Relaxed structures from a DFT study of an adatom of Ni on free-standing monolayer antimonene (buckled honeycomb)

They can include metastable forms and reference structures, such as a clean host or a free molecule. Learned potentials proposed many of the starting structures, and made any amorphous part.

A slab (NiSb72, charge +2), relaxed in HSE06:
73
Lattice="24.4802 0 0 -12.2401 21.2005 0 0 0 18" pbc="T T F"
Sb 20.345 0.07 8.105
Sb -1.951 3.51 8.059
Sb -4.07 7.05 8.093
Sb 0.035 7.078 8.118
Sb -2.048 10.599 8.068
Sb 2.061 10.597 8.131
Sb 18.347 10.593 8.12
Sb -4.098 14.141 8.075
Sb -0.019 14.125 8.064
Sb 4.082 14.123 8.11
Sb 16.302 14.14 8.121
Sb -10.166 17.703 8.098
Sb -6.106 17.69 8.13
Sb -2.033 17.683 8.123
Sb 2.045 17.655 8.087
Sb 6.196 17.656 8.055
Sb 8.145 0.022 8.23
Sb 12.239 0.012 8.202
Sb 16.327 0.013 8.199
Sb 18.363 3.477 8.211
Sb 4.1 7.047 8.218
Sb 16.318 7.051 8.201
Sb 6.134 10.584 8.21
Sb 14.257 10.611 8.218
Sb 8.179 14.11 8.231
Sb 10.278 17.591 8.16
Sb -12.157 21.187 8.173
Sb 4.053 0.053 8.287
Sb 2.082 3.503 8.255
Sb 6.156 3.545 8.295
Sb 10.221 3.541 8.285
Sb 14.297 3.525 8.258
Sb 8.189 7.064 8.289
Sb 12.248 7.058 8.279
Sb 10.211 10.596 8.279
Sb 12.18 14.171 8.267
Ni 10.199 20.028 8.997
Sb 20.461 4.679 9.713
Sb -2.049 8.251 9.704
Sb -4.086 11.787 9.702
Sb -0.027 11.78 9.7
Sb -6.136 15.318 9.724
Sb -2.06 15.302 9.702
Sb 2.004 15.298 9.7
Sb 6.08 15.338 9.744
Sb 4.105 18.792 9.708
Sb 22.35 1.263 9.826
Sb -0.019 4.736 9.762
Sb 18.384 8.238 9.76
Sb 2.028 8.26 9.782
Sb 4.062 11.795 9.776
Sb 16.323 11.798 9.776
Sb 14.279 15.372 9.769
Sb -8.168 18.828 9.79
Sb -4.078 18.83 9.787
Sb 0.015 18.821 9.761
Sb 8.074 18.869 9.821
Sb 18.324 1.149 9.886
Sb 1.963 1.185 9.945
Sb 6.116 1.188 9.907
Sb 10.195 1.161 9.865
Sb 14.266 1.156 9.857
Sb 4.081 4.721 9.887
Sb 8.184 4.72 9.925
Sb 12.261 4.705 9.907
Sb 16.339 4.71 9.858
Sb 6.103 8.247 9.86
Sb 10.213 8.248 9.915
Sb 14.296 8.256 9.858
Sb 8.13 11.765 9.871
Sb 12.233 11.8 9.887
Sb 10.114 15.34 9.927
Sb 12.288 18.776 9.877

A slab (NiSb72, charge -1, net moment 1 μB), relaxed in r2SCAN+rVV10:
73
Lattice="24.4254 0 0 -12.2127 21.153 0 0 0 18" pbc="T T F"
Sb -2.024 10.571 7.998
Sb 18.302 10.554 8.041
Sb -4.068 14.121 8.009
Sb 16.259 14.099 8.029
Sb 10.359 17.586 7.974
Sb 22.393 3.456 8.064
Sb 0.017 7.02 8.084
Sb 20.343 7.018 8.056
Sb 2.063 10.555 8.11
Sb 0.022 14.12 8.065
Sb 4.083 14.108 8.149
Sb -10.164 17.663 8.059
Sb -6.065 17.671 8.104
Sb 20.241 0.017 8.181
Sb 16.238 7.04 8.212
Sb 6.129 10.551 8.243
Sb 14.199 10.585 8.165
Sb 8.141 14.084 8.207
Sb 12.121 14.143 8.166
Sb 2.073 17.649 8.192
Sb 6.243 17.642 8.218
Sb -1.983 17.672 8.166
Sb -12.184 21.128 8.155
Sb 4.04 0.037 8.305
Sb 8.137 0.032 8.315
Sb 12.22 0.027 8.34
Sb 2.061 3.464 8.28
Sb 18.257 3.525 8.254
Sb 4.097 7.011 8.259
Sb 12.197 7.027 8.35
Sb 10.174 10.549 8.272
Sb 16.308 0.014 8.351
Sb 6.123 3.523 8.383
Sb 10.178 3.532 8.419
Sb 14.242 3.513 8.385
Sb 8.149 7.025 8.37
Ni 10.13 19.895 8.991
Sb -2.042 8.239 9.637
Sb -4.062 11.756 9.606
Sb -6.113 15.265 9.636
Sb -0.065 4.689 9.727
Sb 20.405 4.692 9.705
Sb 18.353 8.238 9.706
Sb -0.02 11.746 9.653
Sb 16.306 11.771 9.68
Sb -2.044 15.251 9.675
Sb 2.021 15.261 9.744
Sb 14.248 15.302 9.661
Sb 22.357 1.187 9.841
Sb 1.991 8.226 9.759
Sb 4.045 11.758 9.772
Sb 12.216 11.792 9.822
Sb 6.102 15.267 9.796
Sb 10.126 15.393 9.784
Sb -8.116 18.747 9.758
Sb 4.165 18.742 9.84
Sb 12.276 18.712 9.819
Sb -4.057 18.755 9.81
Sb 1.97 1.142 9.939
Sb 4.034 4.697 9.931
Sb 16.303 4.757 9.915
Sb 6.076 8.237 9.91
Sb 14.264 8.292 9.857
Sb 8.144 11.763 9.863
Sb 0.039 18.762 9.854
Sb 6.082 1.144 9.961
Sb 10.169 1.144 9.982
Sb 14.263 1.149 9.988
Sb 18.345 1.209 9.951
Sb 8.132 4.704 10.026
Sb 12.23 4.709 10.015
Sb 10.184 8.251 9.958
Sb 8.022 18.946 10.025

A slab (NiSb72, charge -1, net moment 1 μB), relaxed in r2SCAN+rVV10:
73
Lattice="24.4254 0 0 -12.2127 21.153 0 0 0 18" pbc="T T F"
Sb -2.031 10.554 7.957
Sb 18.285 10.553 8.045
Sb -4.085 14.11 7.954
Sb 0.022 14.109 7.957
Sb -2.032 17.669 8.046
Sb -2.029 3.52 8.097
Sb 0.018 7.002 8.086
Sb 20.345 7.004 8.079
Sb 2.078 10.552 8.054
Sb 4.122 14.11 8.086
Sb 16.239 14.11 8.08
Sb -10.179 17.628 8.097
Sb 6.115 17.624 8.097
Sb -6.136 17.661 8.08
Sb 2.072 17.659 8.079
Sb 20.318 0.021 8.244
Sb 0.044 0.023 8.251
Sb 4.035 0.047 8.337
Sb 8.129 0.044 8.261
Sb 12.228 0.044 8.256
Sb 16.325 0.044 8.327
Sb 2.062 3.466 8.341
Sb 18.301 3.468 8.327
Sb 4.107 7.013 8.269
Sb 16.253 7.015 8.256
Sb 6.156 10.564 8.27
Sb 14.203 10.565 8.261
Sb 8.206 14.108 8.342
Sb 12.154 14.11 8.338
Sb 10.179 17.577 8.251
Sb 6.118 3.529 8.405
Sb 14.243 3.528 8.393
Sb 10.179 3.554 8.41
Sb 8.17 7.035 8.416
Sb 12.189 7.034 8.41
Sb 10.18 10.564 8.405
Ni 10.182 19.975 9.259
Sb -2.034 8.24 9.629
Sb -4.053 11.759 9.571
Sb -0.013 11.759 9.576
Sb -6.089 15.267 9.626
Sb -2.033 15.258 9.571
Sb 2.024 15.268 9.63
Sb 2.004 8.254 9.74
Sb 18.356 8.254 9.729
Sb 4.03 11.764 9.74
Sb 16.331 11.764 9.732
Sb -4.058 18.755 9.732
Sb -0.006 18.757 9.73
Sb -0.06 4.711 9.776
Sb 20.42 4.711 9.767
Sb 6.067 15.323 9.776
Sb 14.295 15.323 9.77
Sb -8.158 18.739 9.77
Sb 4.095 18.74 9.767
Sb 10.181 1.123 9.924
Sb 22.389 1.244 9.939
Sb 6.067 8.248 9.934
Sb 14.294 8.249 9.924
Sb 8.082 18.769 9.939
Sb 12.279 18.764 9.939
Sb 2 1.15 10.012
Sb 6.112 1.139 9.961
Sb 14.249 1.139 9.951
Sb 18.359 1.152 10
Sb 4.047 4.716 9.965
Sb 8.142 4.695 10.046
Sb 12.223 4.694 10.038
Sb 16.315 4.717 9.951
Sb 10.182 8.229 10.046
Sb 8.116 11.763 9.966
Sb 12.247 11.765 9.961
Sb 10.181 15.32 10.012

A slab (NiSb72, charge -1, net moment 1 μB), relaxed in r2SCAN+rVV10:
73
Lattice="24.4254 0 0 -12.2127 21.153 0 0 0 18" pbc="T T F"
Sb -11.612 20.809 7.485
Sb 4.044 0.042 8.036
Sb -4.076 14.1 8.042
Sb -6.132 17.644 8.02
Sb -2.036 17.634 8.042
Sb 14.2 17.633 8.035
Sb 8.15 0.024 8.064
Sb 12.232 0.021 8.111
Sb 6.105 3.529 8.129
Sb 10.189 3.536 8.145
Sb -2.036 10.549 8.12
Sb 2.034 10.56 8.118
Sb 6.114 10.573 8.139
Sb 14.246 10.562 8.144
Sb 18.312 10.551 8.111
Sb 0.009 14.098 8.068
Sb 4.086 14.113 8.116
Sb 12.211 14.103 8.127
Sb 16.268 14.085 8.063
Sb 2.06 17.643 8.119
Sb 16.312 0.02 8.231
Sb 14.28 3.53 8.213
Sb 1.997 3.595 8.198
Sb 4.074 7.047 8.17
Sb 12.219 7.049 8.179
Sb 16.297 7.022 8.213
Sb 20.353 7.018 8.232
Sb 8.145 7.058 8.16
Sb 10.174 10.571 8.159
Sb 8.148 14.102 8.168
Sb 10.099 17.629 8.195
Sb 6.137 17.684 8.249
Sb -0.032 6.999 8.251
Sb 18.384 3.489 8.38
Sb 20.502 0.065 8.584
Sb 22.408 3.367 8.585
Ni 24.202 0.13 9.631
Sb -6.114 15.295 9.643
Sb -8.179 18.825 9.619
Sb -4.089 18.802 9.644
Sb 2.014 1.181 9.712
Sb 6.126 1.158 9.708
Sb 10.17 1.159 9.721
Sb -4.078 11.773 9.692
Sb -0.003 11.766 9.71
Sb 4.062 11.758 9.728
Sb 16.295 11.768 9.72
Sb -2.043 15.283 9.656
Sb 2.024 15.275 9.709
Sb 14.274 15.271 9.706
Sb -0.021 18.8 9.691
Sb 12.197 18.82 9.71
Sb 14.227 1.16 9.797
Sb 4.094 4.696 9.781
Sb 8.137 4.691 9.755
Sb 12.209 4.696 9.792
Sb 2.038 8.238 9.778
Sb 6.108 8.238 9.773
Sb 10.176 8.228 9.783
Sb 14.251 8.233 9.791
Sb -2.053 8.258 9.819
Sb 18.322 8.255 9.797
Sb 8.134 11.747 9.772
Sb 12.219 11.763 9.753
Sb 6.098 15.271 9.775
Sb 10.194 15.261 9.778
Sb 4.036 18.804 9.818
Sb 16.28 4.704 9.879
Sb 18.268 1.134 9.992
Sb 0.069 4.722 9.968
Sb 20.365 4.767 9.993
Sb 8.159 18.734 9.966
Sb 22.206 1.282 10.515

A slab (NiSb72, charge -1, net moment 3 μB), relaxed in r2SCAN+rVV10:
73
Lattice="24.4254 0 0 -12.2127 21.153 0 0 0 18" pbc="T T F"
Sb 20.456 0.259 7.768
Sb 10.456 17.586 7.77
Sb 20.351 6.993 8.044
Sb -2.034 10.551 8.011
Sb 18.292 10.563 8.034
Sb -4.094 14.119 8.012
Sb 16.23 14.131 8.047
Sb -1.972 3.467 8.091
Sb 0.043 7.035 8.115
Sb 2.079 10.582 8.131
Sb -0.008 14.099 8.061
Sb -10.197 17.715 8.096
Sb -6.101 17.675 8.119
Sb -2.011 17.665 8.132
Sb 18.315 3.422 8.154
Sb 16.271 7.004 8.158
Sb 14.199 10.592 8.16
Sb 4.073 14.14 8.151
Sb 8.09 14.126 8.182
Sb 12.12 14.154 8.159
Sb 2.065 17.613 8.15
Sb 4.062 21.1 8.179
Sb 12.188 21.142 8.15
Sb 4.058 0.047 8.298
Sb 8.138 0.041 8.294
Sb 12.219 0.026 8.265
Sb 2.068 3.492 8.295
Sb 14.249 3.521 8.271
Sb 4.103 7.03 8.292
Sb 12.195 7.044 8.304
Sb 6.13 10.572 8.265
Sb 10.171 10.584 8.272
Sb 6.321 17.753 8.313
Sb 6.136 3.544 8.379
Sb 10.178 3.539 8.371
Sb 8.152 7.048 8.371
Ni 9.915 19.826 8.806
Sb -2.052 8.213 9.65
Sb -4.074 11.751 9.609
Sb 18.455 0.976 9.694
Sb 20.387 4.64 9.673
Sb 18.35 8.222 9.678
Sb -0.033 11.738 9.664
Sb 16.294 11.782 9.679
Sb -6.127 15.271 9.652
Sb -2.065 15.257 9.665
Sb 1.987 15.251 9.738
Sb 14.212 15.338 9.678
Sb 10.073 15.498 9.699
Sb 22.305 1.141 9.796
Sb -0.018 4.726 9.786
Sb 16.335 4.678 9.824
Sb 2.005 8.256 9.79
Sb 14.292 8.253 9.811
Sb 4.056 11.801 9.79
Sb 12.217 11.809 9.827
Sb 6.087 15.326 9.805
Sb -8.13 18.777 9.79
Sb -4.062 18.765 9.792
Sb 0.033 18.769 9.79
Sb 4.1 18.766 9.803
Sb 12.14 18.753 9.8
Sb 1.982 1.147 9.919
Sb 10.194 1.151 9.934
Sb 14.302 1.152 9.861
Sb 4.052 4.7 9.95
Sb 12.259 4.703 9.941
Sb 6.091 8.254 9.934
Sb 10.2 8.268 9.942
Sb 8.146 11.814 9.862
Sb 6.095 1.163 9.951
Sb 8.16 4.713 10.011
Sb 8.141 18.804 10.232

A slab (NiSb72, charge -1, net moment 3 μB), relaxed in r2SCAN+rVV10:
73
Lattice="24.4254 0 0 -12.2127 21.153 0 0 0 18" pbc="T T F"
Sb -11.388 21.005 7.499
Sb 20.339 7.029 8.128
Sb -2.03 10.588 8.053
Sb 18.29 10.563 8.096
Sb -4.091 14.138 8.073
Sb 0.032 14.13 8.109
Sb -2.036 17.663 8.149
Sb 0.005 7.031 8.184
Sb 16.259 7.032 8.222
Sb 2.073 10.582 8.166
Sb 16.237 14.095 8.217
Sb -6.172 17.665 8.208
Sb 2.085 17.659 8.247
Sb 8.086 0.027 8.266
Sb 12.219 0.025 8.254
Sb 16.328 0.01 8.349
Sb 6.07 3.51 8.348
Sb 10.152 3.53 8.312
Sb 14.243 3.522 8.294
Sb 18.345 3.491 8.329
Sb 4.069 7.006 8.304
Sb 8.13 7.047 8.343
Sb 12.185 7.046 8.318
Sb 6.13 10.577 8.318
Sb 14.207 10.583 8.286
Sb 4.129 14.14 8.278
Sb -8.312 21.147 8.346
Sb 22.401 3.437 8.411
Sb 1.988 3.467 8.379
Sb 10.171 10.578 8.379
Sb 8.179 14.129 8.437
Sb 12.196 14.134 8.478
Sb 14.12 17.636 8.547
Sb 6.209 17.679 8.476
Sb 20.51 0.007 8.608
Sb 10.273 17.726 8.711
Ni 11.956 20.951 9.65
Sb -2.061 8.267 9.711
Sb -4.071 11.766 9.659
Sb -0.02 11.765 9.702
Sb -2.041 15.272 9.704
Sb 18.34 8.245 9.75
Sb 1.999 8.256 9.817
Sb 16.332 11.735 9.803
Sb -6.097 15.27 9.758
Sb 2.011 15.277 9.816
Sb -4.08 18.779 9.801
Sb -0.013 18.795 9.817
Sb 10.153 1.152 9.885
Sb 14.241 1.174 9.911
Sb 8.118 4.685 9.949
Sb 12.207 4.687 9.921
Sb 16.29 4.715 9.887
Sb -0.018 4.772 9.923
Sb 20.365 4.777 9.881
Sb 6.075 8.22 9.935
Sb 14.264 8.219 9.882
Sb 4.044 11.764 9.859
Sb 1.852 1.12 10.024
Sb 6.107 1.173 9.965
Sb 18.327 1.197 10.025
Sb 4.046 4.689 9.972
Sb 10.167 8.209 9.967
Sb 8.127 11.738 9.994
Sb 12.225 11.723 9.997
Sb 14.336 15.191 10.035
Sb 6.095 15.274 10.011
Sb -8.128 18.798 9.955
Sb 4.053 18.815 9.965
Sb 10.178 15.261 10.153
Sb 8.141 18.832 10.241
Sb 22.333 1.352 10.344
Sb 12.308 18.616 10.501

A slab (NiSb72, charge -1, net moment 1 μB), relaxed in HSE06:
73
Lattice="24.4802 0 0 -12.2401 21.2005 0 0 0 18" pbc="T T F"
Sb -2.04 10.584 7.987
Sb -4.094 14.14 7.985
Sb 0.012 14.141 7.987
Sb -2.039 3.556 8.072
Sb 0.008 7.024 8.091
Sb 20.393 7.025 8.087
Sb 2.071 10.583 8.056
Sb 18.329 10.581 8.051
Sb 4.12 14.148 8.091
Sb 16.28 14.146 8.085
Sb -10.181 17.654 8.068
Sb -6.154 17.694 8.086
Sb -2.041 17.702 8.051
Sb 2.071 17.694 8.087
Sb 6.098 17.654 8.07
Sb 0.062 0.037 8.22
Sb 8.141 0.044 8.247
Sb 12.256 0.043 8.245
Sb 20.337 0.036 8.216
Sb 16.291 7.028 8.245
Sb 14.234 10.591 8.245
Sb 10.199 17.593 8.216
Sb 4.041 0.048 8.336
Sb 16.356 0.046 8.332
Sb 2.061 3.477 8.339
Sb 18.338 3.476 8.332
Sb 4.109 7.03 8.251
Sb 6.166 10.593 8.251
Sb 8.219 14.142 8.336
Sb 12.181 14.142 8.332
Sb 6.125 3.537 8.395
Sb 14.273 3.536 8.39
Sb 10.199 3.567 8.391
Sb 8.188 7.05 8.394
Sb 12.21 7.049 8.39
Sb 10.199 10.592 8.392
Ni 10.2 20.023 9.165
Sb -2.041 8.255 9.636
Sb -4.071 11.783 9.586
Sb -0.011 11.784 9.589
Sb -6.112 15.305 9.632
Sb -2.042 15.3 9.586
Sb 2.029 15.306 9.636
Sb 2.012 8.275 9.721
Sb 18.387 8.273 9.716
Sb 4.041 11.787 9.721
Sb 16.359 11.786 9.715
Sb -4.07 18.806 9.716
Sb -0.013 18.806 9.716
Sb -0.07 4.723 9.759
Sb 20.467 4.722 9.754
Sb 6.075 15.365 9.757
Sb 14.324 15.364 9.753
Sb -8.185 18.778 9.754
Sb 4.103 18.78 9.754
Sb 6.126 1.145 9.94
Sb 10.199 1.129 9.891
Sb 14.273 1.144 9.937
Sb 22.438 1.254 9.858
Sb 4.054 4.734 9.943
Sb 16.345 4.732 9.937
Sb 6.078 8.268 9.896
Sb 14.322 8.267 9.89
Sb 8.129 11.788 9.941
Sb 12.273 11.788 9.937
Sb 8.094 18.806 9.854
Sb 12.304 18.804 9.855
Sb 1.999 1.154 9.994
Sb 18.4 1.153 9.987
Sb 8.159 4.71 10.015
Sb 12.241 4.71 10.012
Sb 10.201 8.245 10.014
Sb 10.202 15.358 9.989

A slab (NiSb72, charge -1, net moment 1 μB), relaxed in HSE06:
73
Lattice="24.4802 0 0 -12.2401 21.2005 0 0 0 18" pbc="T T F"
Sb -2.029 10.595 7.986
Sb 18.342 10.58 8.032
Sb 16.292 14.134 8.027
Sb -4.076 14.154 8.003
Sb 10.425 17.606 7.97
Sb 22.443 3.462 8.063
Sb 0.017 7.035 8.078
Sb 20.385 7.035 8.051
Sb 2.069 10.58 8.104
Sb 4.093 14.143 8.147
Sb 0.022 14.155 8.06
Sb -10.186 17.706 8.062
Sb -6.077 17.713 8.097
Sb 20.272 0.024 8.181
Sb 16.273 7.053 8.217
Sb 14.231 10.61 8.16
Sb 8.166 14.124 8.219
Sb 12.141 14.186 8.183
Sb -1.988 17.717 8.171
Sb 2.068 17.694 8.196
Sb 6.257 17.687 8.206
Sb -12.212 21.164 8.18
Sb 4.048 0.044 8.315
Sb 8.155 0.037 8.327
Sb 2.065 3.472 8.29
Sb 18.289 3.54 8.263
Sb 4.106 7.028 8.268
Sb 6.144 10.58 8.251
Sb 10.195 10.58 8.28
Sb 12.247 0.03 8.355
Sb 16.341 0.023 8.353
Sb 6.135 3.536 8.398
Sb 10.198 3.544 8.434
Sb 14.272 3.527 8.401
Sb 8.165 7.045 8.385
Sb 12.221 7.048 8.358
Ni 10.134 19.92 8.997
Sb -2.047 8.258 9.614
Sb -4.071 11.782 9.583
Sb -0.022 11.772 9.63
Sb -6.126 15.302 9.615
Sb -0.069 4.702 9.715
Sb 20.452 4.706 9.691
Sb 1.991 8.248 9.742
Sb 18.394 8.26 9.689
Sb 16.342 11.799 9.661
Sb -2.048 15.286 9.658
Sb 2.026 15.297 9.729
Sb 14.285 15.342 9.653
Sb -8.127 18.788 9.744
Sb 22.389 1.188 9.815
Sb 14.296 8.316 9.845
Sb 4.05 11.79 9.758
Sb 12.25 11.817 9.812
Sb 6.114 15.313 9.78
Sb 10.148 15.443 9.788
Sb 12.316 18.746 9.812
Sb -4.071 18.797 9.799
Sb 4.179 18.785 9.818
Sb 1.969 1.146 9.937
Sb 18.387 1.212 9.94
Sb 4.041 4.711 9.931
Sb 16.337 4.774 9.918
Sb 6.086 8.261 9.908
Sb 8.162 11.795 9.86
Sb 0.036 18.806 9.853
Sb 6.095 1.15 9.96
Sb 10.191 1.151 9.984
Sb 14.295 1.155 9.986
Sb 8.148 4.719 10.03
Sb 12.254 4.727 10.015
Sb 10.205 8.277 9.954
Sb 7.99 19.014 10.021

A slab (NiSb72, charge -1, net moment 3 μB), relaxed in HSE06:
73
Lattice="24.4802 0 0 -12.2401 21.2005 0 0 0 18" pbc="T T F"
Sb 20.341 0.43 7.633
Sb 10.543 17.401 7.628
Sb 0.059 0.035 7.942
Sb -1.985 3.636 8.14
Sb -10.085 17.664 8.138
Sb 4.156 0.021 8.275
Sb 2.096 3.589 8.275
Sb 0.045 7.118 8.344
Sb -6.053 17.68 8.345
Sb 18.288 3.531 8.399
Sb 20.378 7.071 8.378
Sb -2.043 10.597 8.377
Sb 2.076 10.608 8.419
Sb -4.085 14.134 8.378
Sb -0.014 14.126 8.374
Sb 4.058 14.116 8.378
Sb 8.107 14.115 8.374
Sb 12.202 14.072 8.398
Sb 16.313 14.113 8.379
Sb -2.016 17.695 8.42
Sb 2.013 17.658 8.379
Sb 6.199 17.714 8.434
Ni 9.301 19.503 8.395
Sb 4.038 21.165 8.376
Sb 8.208 0.028 8.496
Sb 12.261 0.035 8.548
Sb 6.187 3.573 8.498
Sb 4.128 7.095 8.496
Sb 6.16 10.601 8.548
Sb 18.346 10.593 8.463
Sb 14.292 3.564 8.625
Sb 16.3 7.059 8.587
Sb 10.233 10.595 8.625
Sb 14.263 10.588 8.587
Sb 10.233 3.56 8.651
Sb 8.199 7.083 8.652
Sb 12.25 7.073 8.708
Sb 22.403 1.136 9.484
Sb 12.184 18.833 9.482
Sb 1.987 1.147 9.741
Sb 10.151 15.545 9.748
Sb 18.537 1.019 9.752
Sb 20.463 4.643 9.872
Sb 0.019 4.721 9.866
Sb 14.252 15.401 9.871
Sb -8.143 18.857 9.865
Sb 6.089 1.169 10.025
Sb 4.056 4.689 10.026
Sb -2.027 8.226 9.957
Sb 2.029 8.262 10.031
Sb -4.058 11.791 10.001
Sb -0.004 11.774 9.982
Sb -6.13 15.332 9.958
Sb -2.045 15.31 9.983
Sb 2.022 15.301 9.976
Sb 6.09 15.328 9.975
Sb -4.071 18.827 10.031
Sb 4.079 18.81 9.976
Sb 14.361 1.145 10.129
Sb 18.414 8.246 10.082
Sb 4.067 11.818 10.052
Sb 16.347 11.825 10.083
Sb 8.171 11.866 10.129
Sb 0.027 18.814 10.053
Sb 10.211 1.156 10.182
Sb 8.15 4.706 10.223
Sb 16.384 4.703 10.185
Sb 6.106 8.265 10.182
Sb 14.327 8.272 10.247
Sb 12.265 11.839 10.185
Sb 12.271 4.698 10.287
Sb 10.204 8.279 10.287
Sb 7.964 18.732 10.372

A slab (NiSb72, charge -2), relaxed in r2SCAN+rVV10:
73
Lattice="24.4254 0 0 -12.2127 21.153 0 0 0 18" pbc="T T F"
Sb -11.421 20.696 7.399
Sb -4.095 14.094 8.001
Sb 0.017 14.093 8.031
Sb -6.162 17.66 7.99
Sb -2.041 17.652 8.002
Sb 3.96 0.041 8.063
Sb 8.129 0.052 8.087
Sb -2.049 10.534 8.129
Sb 2.045 10.544 8.145
Sb 4.105 14.11 8.146
Sb 16.232 14.087 8.085
Sb 2.065 17.661 8.131
Sb 14.156 17.704 8.063
Sb 12.259 0.041 8.163
Sb 6.093 3.517 8.214
Sb 18.307 10.515 8.16
Sb 6.13 10.562 8.227
Sb 12.214 14.119 8.212
Sb 10.187 3.548 8.266
Sb 1.992 3.58 8.301
Sb -0.042 6.987 8.326
Sb 4.084 7.027 8.264
Sb 8.164 7.065 8.299
Sb 10.176 10.55 8.298
Sb 14.234 10.556 8.264
Sb 8.169 14.102 8.263
Sb 10.108 17.64 8.302
Sb 6.141 17.696 8.328
Sb 16.327 0.039 8.352
Sb 14.279 3.54 8.382
Sb 12.216 7.049 8.364
Sb 16.286 7.017 8.382
Sb 20.343 6.993 8.351
Sb 18.379 3.491 8.539
Sb 20.529 0.071 8.692
Sb 22.416 3.338 8.691
Ni 24.182 0.142 9.439
Sb -6.116 15.307 9.605
Sb -2.051 15.286 9.594
Sb -8.181 18.826 9.625
Sb -4.102 18.796 9.606
Sb -4.077 11.793 9.685
Sb -0.008 11.775 9.692
Sb 2.011 15.272 9.693
Sb -0.039 18.787 9.687
Sb 1.958 1.146 9.792
Sb 10.153 1.125 9.768
Sb 6.141 1.154 9.781
Sb 2.032 8.243 9.832
Sb 4.048 11.765 9.768
Sb 16.315 11.798 9.766
Sb 6.091 15.271 9.833
Sb 14.284 15.258 9.779
Sb 12.199 18.885 9.792
Sb 14.221 1.136 9.913
Sb 4.094 4.681 9.878
Sb 8.104 4.665 9.863
Sb 6.098 8.24 9.875
Sb -2.051 8.282 9.878
Sb 18.339 8.269 9.911
Sb 8.126 11.751 9.874
Sb 12.225 11.802 9.86
Sb 10.206 15.267 9.877
Sb 4.015 18.788 9.88
Sb 12.19 4.682 9.953
Sb 10.163 8.234 9.951
Sb 14.253 8.256 9.952
Sb 18.293 1.122 10.126
Sb 0.068 4.724 10.056
Sb 16.283 4.701 10.051
Sb 20.389 4.75 10.126
Sb 8.155 18.733 10.058
Sb 22.287 1.235 10.601

A slab (NiSb72, charge -2), relaxed in r2SCAN+rVV10:
73
Lattice="24.4254 0 0 -12.2127 21.153 0 0 0 18" pbc="T T F"
Sb 10.448 17.736 7.794
Sb 12.253 20.863 7.798
Sb -2.018 10.531 8.047
Sb 16.286 14.026 7.99
Sb -4.06 14.093 7.97
Sb 0.046 14.106 8.048
Sb -10.078 17.569 7.997
Sb -6.041 17.661 7.992
Sb 3.965 0.025 8.094
Sb 18.343 10.468 8.08
Sb 2.075 10.551 8.11
Sb 12.136 14.177 8.089
Sb -1.932 17.657 8.083
Sb 8.1 0.027 8.175
Sb 2.011 3.527 8.16
Sb 6.132 3.53 8.234
Sb 20.379 6.941 8.208
Sb -0.022 6.996 8.172
Sb 4.091 7.019 8.226
Sb 10.183 10.548 8.231
Sb 6.141 10.571 8.225
Sb 14.202 10.595 8.171
Sb 4.105 14.145 8.172
Sb 8.126 14.119 8.158
Sb 2.141 17.658 8.211
Sb 12.182 0.034 8.297
Sb 20.208 0.082 8.304
Sb 8.147 7.045 8.325
Sb 16.236 7.057 8.294
Sb 16.224 0.006 8.355
Sb 22.445 3.25 8.381
Sb 10.188 3.538 8.36
Sb 14.261 3.516 8.416
Sb 18.281 3.57 8.352
Sb 12.205 7.031 8.358
Sb 6.37 17.715 8.384
Ni 10.178 19.974 9.005
Sb 1.782 1.078 9.615
Sb -4.055 11.762 9.615
Sb 14.296 15.222 9.628
Sb -6.11 15.276 9.559
Sb -2.039 15.254 9.617
Sb 10.133 15.542 9.61
Sb -8.072 18.784 9.63
Sb -2.035 8.246 9.749
Sb 0.002 11.748 9.656
Sb 16.34 11.736 9.678
Sb 12.368 18.71 9.685
Sb -4.031 18.758 9.681
Sb 6.011 1.134 9.774
Sb 4.047 4.649 9.817
Sb 0.025 4.675 9.834
Sb 2.009 8.222 9.761
Sb 18.373 8.199 9.801
Sb 4.059 11.773 9.76
Sb 8.173 11.795 9.815
Sb 12.199 11.852 9.769
Sb 2.016 15.262 9.751
Sb 6.139 15.264 9.834
Sb 0.049 18.766 9.805
Sb 10.083 1.136 9.895
Sb 20.437 4.618 9.893
Sb 8.107 4.687 9.931
Sb 6.076 8.242 9.874
Sb 10.17 8.261 9.93
Sb 14.233 8.325 9.892
Sb 4.182 18.769 9.897
Sb 14.19 1.134 9.987
Sb 18.227 1.227 9.988
Sb 12.211 4.7 10.004
Sb 16.289 4.769 9.985
Sb 22.117 1.064 10.203
Sb 8.099 19.093 10.206
